{"formula": "VNiGa", "sg": "P63/mmc", "case": "neutral V-on-Ga antisite, 36-atom cell", "xc": "PBEsol", "density of states N(E) averaged over approximately EF ± 0.4 eV [states/eV per atom]": 1.002, "spin polarization near the Fermi level [%]": 0.71, "cell spin magnetic moment [μ_B]": 0.259, "largest local magnetic moment (spin contribution) [μ_B]": 0.437}
{"formula": "corundum-type Ti₂O₃", "sg": "No. 167", "xc": "WC", "remark": "doubtful: the average over energy may be far from the value at the Fermi level itself, and can even change the other way", "density of states N(E) averaged over approximately EF ± 0.4 eV [states/eV per atom]": 0.587}
{"formula": "InAuMg₂", "sg": "No. 123", "case": "neutral interstitial boron atom (Bᵢ), supercell size: 32 atoms", "xc": "HSE06", "density of states N(E) averaged over approximately EF ± 0.4 eV [states/eV per atom]": 0.295}
{"formula": "MgSc2Sn", "sg": "P4/mmm", "case": "Al substituting for Sn, 1 in 8", "xc": "r2SCAN+SOC", "density of states N(E) averaged over approximately EF ± 0.4 eV [states/eV per atom]": 0.881}
{"formula": "MoSi2-type PdTi₂", "sg": "No. 139", "case": "gold atom occupying a palladium lattice site (Au_{Pd}), substituted fraction x = 1/9", "xc": "PBEsol", "density of states N(E) averaged over approximately EF ± 0.4 eV [states/eV per atom]": 0.792}
{"formula": "PdTe2", "sg": "Pnma", "case": "Se substituting for Te (site 2 of 2), 1 in 16", "xc": "r²SCAN", "density of states N(E) averaged over approximately EF ± 0.4 eV [states/eV per atom]": 0.431}
{"formula": "Zr4GaC2P", "sg": "P-6m2", "case": "Hf substituting for Zr (site 2 of 2), 25% Hf", "xc": "r²SCAN", "density of states N(E) averaged over approximately EF ± 0.4 eV [states/eV per atom]": 0.347}
{"formula": "BiSbAs2", "sg": "R3m", "case": "Ge substituting for Sb, 1 in 7", "xc": "rVV10", "density of states N(E) averaged over approximately EF ± 0.4 eV [states/eV per atom]": 0.194}
{"formula": "ZnNi₂Co₃Si₉", "sg": "No. 5", "case": "middle pair", "xc": "HSE06", "density of states N(E) averaged over approximately EF ± 0.4 eV [states/eV per atom]": 0.257}
{"formula": "Al₄PtCoRu₂", "sg": "No. 65", "case": "neutral ruthenium on the platinum site (Ru_{Pt}), supercell size: 32 atoms", "xc": "HSE06", "density of states N(E) averaged over approximately EF ± 0.4 eV [states/eV per atom]": 0.263, "spin polarization near the Fermi level [%]": -8.22, "cell spin magnetic moment [μ_B]": 3.457, "largest local magnetic moment (spin contribution) [μ_B]": 1.440}
{"formula": "HfTiNi2Cu2In2", "sg": "P-4m2", "xc": "OFR2", "density of states N(E) averaged over approximately EF ± 0.4 eV [states/eV per atom]": 0.484}
{"formula": "B2 RuV", "xc": "PBEsol", "density of states N(E) averaged over approximately EF ± 0.4 eV [states/eV per atom]": 1.618}
{"formula": "AlZnFe₂", "sg": "No. 139", "xc": "MS1", "density of states N(E) averaged over approximately EF ± 0.4 eV [states/eV per atom]": 0.437, "spin polarization near the Fermi level [%]": -30.70, "largest local magnetic moment (spin contribution) [μ_B]": 2.124}
{"formula": "TaW4N5", "sg": "P-6m2", "xc": "r2SCAN+SOC", "remark": "doubtful: the cell's symmetry or starting geometry may have kept it from a lower structure", "density of states N(E) averaged over approximately EF ± 0.4 eV [states/eV per atom]": 0.451}
{"formula": "In₄Sb₃Se", "sg": "No. 121", "xc": "LDA", "density of states N(E) averaged over approximately EF ± 0.4 eV [states/eV per atom]": 0.287}
{"formula": "Ag₃Au₂La₃", "sg": "No. 157", "xc": "HSE06", "density of states N(E) averaged over approximately EF ± 0.4 eV [states/eV per atom]": 0.615}
{"formula": "IrMoZrHf", "sg": "No. 216", "case": "neutral hafnium on the iridium site (Hf_{Ir}), supercell size: 32 atoms", "xc": "HISS", "density of states N(E) averaged over approximately EF ± 0.4 eV [states/eV per atom]": 0.436}
{"formula": "Sc4TeSe", "sg": "P21/m", "case": "Zr substituting for Sc (11-fold site), 1 in 16", "xc": "LDA", "density of states N(E) averaged over approximately EF ± 0.4 eV [states/eV per atom]": 0.974}
{"formula": "AlB2-type HfB2", "sg": "P6/mmm", "xc": "LDA", "density of states N(E) averaged over approximately EF ± 0.4 eV [states/eV per atom]": 0.090}
{"formula": "Fe4Cu3CdO12", "sg": "Im-3", "case": "neutral O vacancy, 40-atom cell", "xc": "PBEsol", "density of states N(E) averaged over approximately EF ± 0.4 eV [states/eV per atom]": 0.560, "spin polarization near the Fermi level [%]": -26.51, "cell spin magnetic moment [μ_B]": 15.95, "largest local magnetic moment (spin contribution) [μ_B]": 2.169}
{"formula": "PuH₃", "sg": "No. 194", "case": "carbon atom occupying a hydrogen lattice site (C_{H}) (9-fold site), x_C = 16.7%", "xc": "r²SCAN", "remark": "not the ground state", "density of states N(E) averaged over approximately EF ± 0.4 eV [states/eV per atom]": 0.611, "spin polarization near the Fermi level [%]": 87.25, "cell spin magnetic moment [μ_B]": 8.937, "largest local magnetic moment (spin contribution) [μ_B]": 4.565}
{"formula": "CrCuAl2", "sg": "P4/mmm", "case": "neutral Cu-on-Al antisite, 32-atom cell", "xc": "r²SCAN", "density of states N(E) averaged over approximately EF ± 0.4 eV [states/eV per atom]": 0.471, "spin polarization near the Fermi level [%]": 16.41, "cell spin magnetic moment [μ_B]": 21.38, "largest local magnetic moment (spin contribution) [μ_B]": 2.836}
{"formula": "CrMoC₂", "sg": "No. 164", "case": "manganese atom occupying a chromium lattice site (Mn_{Cr}) (site 1 of 2), substituted fraction x = 1/8", "xc": "r2SCAN+rVV10", "density of states N(E) averaged over approximately EF ± 0.4 eV [states/eV per atom]": 0.459}
{"formula": "BiMgBa₂O₆", "sg": "No. 225", "case": "neutral barium vacancy (V_{Ba}), supercell size: 30 atoms", "xc": "r²SCAN", "density of states N(E) averaged over approximately EF ± 0.4 eV [states/eV per atom]": 0.875}